Computed values

At the PET-OMat-S (machine-learned potential) level, Pb₄Zn₄S₇Se (Cm, No. 8) shows a lowest optical-branch frequency at the BZ center (negative for an imaginary mode) of 37.16 cm^-1.
According to r2SCAN+rVV10, 2H-VTe₂ has a total magnetic moment per atom of 0.33 μB per atom.
According to DFT (PBEsol), Zr2Rh (I4/mcm) (-2.25% biaxial strain in the (001) plane) (remark: without LO-TO splitting) has a top zone-centre optical mode of 211 cm^-1.
At the DFT (PBE) level, Cu2O (Pn-3m) shows a calculated electronic band gap of 0.42 eV. Measurements on Cu2O (Pn-3m) find a band gap of 2.1 eV (direct).
According to rev-vdW-DF2, AlInN₂ (aluminum indium nitride) (R3̄m, No. 166) (remark: doubtful) has a harmonic mean of the directional hole effective masses of 0.644 m_e.
At the r2SCAN meta-GGA level, Ti3Ni4 (R-3) shows a D(E) averaged from about 0.4 eV below to about 0.4 eV above E_F of 0.785 states/eV per atom.
At the DFT (PBEsol) level, La₂ScYO₆ (lanthanum scandium yttrium oxide) (P2₁/c, No. 14) shows a lowest optical-branch frequency at the BZ center (negative for an imaginary mode) of 84.63 cm^-1.
According to PET-OMat-S (machine-learned potential), Si₂GeSn (P3m1, No. 156) has a formation energy per atom of 0.14 eV per atom.
At the PBE+U level, Mn₅Re₂O₁₂ (manganese rhenium oxide) (C2/m, No. 12) shows a total magnetic moment per atom of 1.21 μB per atom.
At the rev-vdW-DF2 level, TiMo₃S₈ (titanium molybdenum sulfide) (P6̄m2, No. 187) (-2% biaxial strain in the (0001) plane) shows a volume per atom of 17.7 Å3/atom.
According to SevenNet-l3i5 (machine-learned potential), SnSi3C4 (Amm2) (+0.8% uniaxial strain along [100]) has a volume per atom of 11.9 Å3/atom.
At the DFT (PBEsol) level, Ru₂Rh intermetallic (Cmcm, No. 63) (-0.8% uniaxial strain along [100]) shows a volume per atom of 13.3 Å3/atom.
At the EAM (force field) level, CoNi₂Fe intermetallic (I4̄m2, No. 119) shows a lowest optical-branch frequency at the BZ center (negative for an imaginary mode) of 192.8 cm^-1.
At the HSE06@PBE level, SrAl₂ZrO₆ (strontium aluminum zirconium oxide) (P4/mmm, No. 123) shows a calculated electronic band gap of 3.63 eV.
According to vdW-DF, MgCu2-type ZrW₂ has a D(E) averaged from about 0.2 eV below to about 0.2 eV above E_F of 0.470 states/eV per atom.
According to AM05, ScTaCd₂As₂ (scandium tantalum cadmium arsenide) (F222, No. 22) (on the lattice of ScTaGa2As2) has a D(E) averaged from about 0.2 eV below to about 0.2 eV above E_F of 0.703 states/eV per atom.